{"formula": "gas-phase NbCl5···AlH(CH3)2 adduct formed prior to ligand exchange to NbHCl4 and Al(CH3)2Cl", "case": "in the singlet electronic state", "xc": "ωB97X-D3(BJ)", "r_Al–Cl (bond formed during the reaction) [Å]": 2.23, "Al-Cl Mayer bond order (bond formed by the reaction)": 0.66}
{"formula": "B_i at the Σ5 (310)[001] STGB of CsCl-type NiAl", "case": "1 solute atom per 0.78 nm²", "xc": "DFT-PBEsol", "remark": "not checked against measurements", "Rice-Wang strengthening energy per solute atom (positive = strengthening, negative = embrittling), solute in its most stable site on either fracture surface [eV]": 0.31}
{"formula": "alpha-Al2O3", "sg": "R-3c", "case": "interstitial O, charge 0, atom: Al with 7 O at 1.85 to 2.26 Å, 2.3 Å from the defect", "xc": "PBEsol ΔSCF on r²SCAN geometries", "remark": "such values missed their lab check, which had only other elements", "ΔEB(Al 2p) relative to the perfect crystal [eV]": 0.16}
{"formula": "wurtzite AlN with Gd on 33.3% of the cation sites", "case": "(0001) film at +2% biaxial strain, one quasi-random Al32Gd16N48 cell", "xc": "r²SCAN+rVV10", "volume per cation [Å3]": 25.95, "c/a lattice parameter ratio": 1.502, "average internal parameter u": 0.3986, "(σxx + σyy)/2 with z along the plane normal, tensile positive [GPa]": 4.9}
{"formula": "amorphous In-Ga-Zn-O (In:Ga:Zn = 10:1:1)", "case": "In atom (bonded to 5 O; 3.51 Å from the defect) at an O vacancy holding one H (charge -1; as H on metal; the missing O was bonded to 3 In; nearest metals Ga at 1.6 Å, In at 2.1 Å, In at 2.1 Å, In at 2.2 Å and In at 3.9 Å)", "xc": "HSE06 on r²SCAN geometries", "remark": "such values missed their lab check, which had only other elements; a learned potential made the glass; it may ionize in a larger cell; metals trap two of the electrons, and in HSE06 such forms are almost never as stable as charge +1", "¹¹⁵In NMR quadrupolar coupling parameter C_Q [MHz]": 196}
{"formula": "WO3 (tungstic oxide)", "sg": "P21/c, No. 14", "case": "interstitial B atom", "xc": "DD-RSH-CAM", "nearest-neighbour B–O distance, charge state +3 [Å]": 1.35, "nearest-neighbour B–O distance, charge state +2 [Å]": 1.35, "nearest-neighbour B–O distance, charge state +1 [Å]": 1.35}
{"formula": "3-atom copper nucleus on the surface of monolayer MoS2", "case": "most favorable stacked or standing-up configuration", "xc": "r²SCAN+rVV10", "r_min(Cu-Cu) within the cluster [Å]": 2.30, "minimum distance to surface S atoms [Å]": 2.21, "qB(cluster) [e]": 0.63, "μ_spin(cluster), Hirshfeld [Bohr magnetons]": 0.1, "metal–support adhesion energy of the whole cluster, with the free cluster held in its adsorbed shape (positive if bound) [eV]": 2.80}
{"formula": "HfO2", "sg": "P21/c", "case": "baddeleyite structure, axes a < b < c, β = 100°, in hydrostatic tension", "xc": "DFT-PBEsol", "remark": "past the peak, where the crystal may have given way", "σ_hyd (tensile, mean linear strain 3.2%) [GPa]": 13.6}
{"formula": "baddeleyite (zirconium oxide)", "case": "Pb substitutional on Zr, most stable geometry for each charge state", "xc": "hybrid DFT (HSE06)", "remark": "it may have changed its form; not checked against measurements", "formation enthalpy change of the defect in charge state -2 with -2% equibiaxial strain in the (001) plane, Fermi energy at the valence-band edge [meV]": 689}
{"formula": "hexagonal wurtzite Al0.75Sc0.25N with 8.33% anion-site P doping", "case": "σ = 0, Al36Sc12P4N44 SQS (one configuration), homogeneous P reversal, wurtzite → h-BN-like → inverted wurtzite", "xc": "r²SCAN+rVV10", "remark": "not checked against measurements", "energy barrier for polarization reversal [meV per formula unit]": 217.1, "end-point energy difference of the switching path (final minus initial) at fixed dopant arrangement [meV per formula unit]": 35.1, "Psp (half the switching charge along c) [μC/cm2]": 105.2}
{"formula": "clean Ru(0001)", "case": "reaction AlMe3 → AlMe2* + Me* (AlMe3 = trimethylaluminium) at a full inhibitor layer of aniline (bound by aniline → C6H6N* + ½ H2; 1.9 per nm²), less one molecule per cell,, 1.57 nm² of surface per supercell", "xc": "r²SCAN+rVV10", "remark": "other bonds change too", "partial charge of the reacting Ru atom at the transition state from Bader analysis [e]": 0.06, "partial charge of the reacting Al atom at the transition state from Bader analysis [e]": 1.94, "partial charge of the reacting C atom at the transition state from Bader analysis [e]": -0.31}
{"formula": "transfer of N(CH3)2 from adsorbed Al(N(CH3)2)(Me-amd) onto the Al/Ir-terminated IrAl(110) surface to leave adsorbed Al(Me-amd)", "case": "Me-amd: N,N'-dimethylacetamidinate", "xc": "harmonic transition-state theory on RPBE//rev-vdW-DF2", "base-10 logarithm of the forward reaction rate constant in s⁻¹ at 200 °C": 5.3, "base-10 logarithm of the forward reaction rate constant in s⁻¹ at 300 °C": 6.7, "base-10 logarithm of the forward reaction rate constant in s⁻¹ at 400 °C": 7.7, "log10(k_rev/s⁻¹) at 300 °C, per site at unit coverages": 8.3}
{"formula": "elementary step CHCHCH* + * → CHCHC* + H* on Rh(211)", "xc": "harmonic transition-state theory on RPBE//rev-vdW-DF2", "base-10 logarithm of the forward reaction rate constant in s⁻¹ at 200 °C": 12.5, "base-10 logarithm of the forward reaction rate constant in s⁻¹ at 300 °C": 12.6, "base-10 logarithm of the forward reaction rate constant in s⁻¹ at 400 °C": 12.7, "log10(k_rev/s⁻¹) at 300 °C, per site at unit coverages": 6.4}
{"formula": "gas-phase dissociative electron attachment e⁻ + Ti(MeCp)Br3 → TiBr3⁻ + MeCp", "xc": "ωB97M-V//ωB97X-D3(BJ)", "remark": "not checked against measurements; far from the other functionals", "thermochemical reaction threshold ΔE(0 K) [eV]": 0.58}
{"formula": "gas-phase DEA reaction ZnHF + e⁻ → ZnF⁻ + H", "xc": "ωB97M-V//ωB97X-D3(BJ)", "remark": "not checked against measurements", "thermochemical reaction threshold ΔE(0 K) [eV]": 1.52}
{"formula": "clean Cu(111)", "case": "reaction [C2H3O2]* + Hf(NMe2)4 → NMe2* + [C2H3O2]Hf(NMe2)3* (Hf(NMe2)4 = tetrakis(dimethylamido)hafnium) at a full inhibitor layer of acetic acid (bound by AcOH → C2H3O2* + ½ H2; 6.7 per nm²), less one molecule per cell,, 1.48 nm² of surface per supercell", "xc": "rev-vdW-DF2//r²SCAN+rVV10", "remark": "not checked against measurements; the top may be a constrained point on the way into the layer", "ETS − E(separated reactants) [eV]": -0.14}